DFT results

* InGaZnO4 quenched into the amorphous state at 270 K ps⁻¹, Zn atom (bonded to 5 O at 2.00 to 2.43 Å), defect-free, melt-quenched sample 6: r²SCAN with semicore states (remark: such values missed their lab check; a learned potential made the glass) zinc-67 quadrupolar coupling C_Q 22.3 MHz
* amorphous SiO2 with 4.1 OH per nm², bis(ethylcyclopentadienyl)ruthenium adsorbed on a full inhibitor layer of methanesulfonic acid (bound by MeSO3H + OH* → CH3SO3* + H2O; 3.4 per nm²), 1.45 nm² cell: transition-state theory on optB88-vdW//r²SCAN+rVV10 (remark: not checked against measurements; one patch of a glass that a learned potential made; the slab has a lower form; with estimated vibrations) Arrhenius parameter Ea of molecular desorption at 250 °C 0.88 eV, log10(k_des/s⁻¹) for molecular desorption at 150 °C 7.7, log10(k_des/s⁻¹) for molecular desorption at 250 °C 9.7, log10(k_des/s⁻¹) for molecular desorption at 350 °C 11.1